Calculated properties

r2SCAN+rVV10 gives a surface O atom (bonded to 2 Hf, and to Al of the adsorbate; 0.7 Å below the adsorbate-free surface's top heavy atom) beside the adsorbed product of the step O-H* + O-AlMe(OiPr)* → (O)2Al(OiPr)* + CH4 (earlier: AlMe2(OiPr) monomer binds at O-H and loses Me as CH4) on OH-terminated m-HfO₂(1̄11) (terminal OH: 2.3 nm⁻², bridging OH: 2.3 nm⁻²) (surface coverage 0.76 nm⁻²) (remark: the product may have lower forms) a shortest O–Hf bond length of 2.02 Å, a max. O-Hf bond distance of 2.23 Å and a distance from surface O to the bonded Al atom of the adsorbate of 1.75 Å.